Simulation summary

Q: What does PBEsol on r²SCAN geometries give for Ni dissolved in IrSi in Pnma (rich limits set by the pure elements or spontaneous vacancies, ignoring other compounds) (remark: the same calculation in r2SCAN missed its lab check; this route is in doubt)?
A: The equilibrium activation energy of diffusion by Ir vacancies, from its most stable site (Ir-rich) is 4.83 eV, the equilibrium activation energy of diffusion by Si vacancies, from its most stable site (Ir-rich) is 3.88 eV, the equilibrium activation energy of diffusion by Ir vacancies, from its most stable site (Si-rich) is 3.38 eV and the equilibrium activation energy of diffusion by Si vacancies, from its most stable site (Si-rich) is 8.25 eV.